- conversion of surface-bound cyclo[C(CC)CHCHC(CH)CHCH] to cyclo[C(C)CHCHC(CC)CHCH] by O adatoms, with OH* as co-product, on Ru(0001): RPBE//rev-vdW-DF2 E_act vs. separately adsorbed reactants 1.51 eV
- reaction Mo((CH3)3CN)2Cl2* + SiH3* → Mo((CH3)3CN)2Cl* + SiH3Cl* on Mo(110): RPBE//rev-vdW-DF2 (remark: only an estimate, as no saddle converged) E_act vs. separately adsorbed reactants 1.28 eV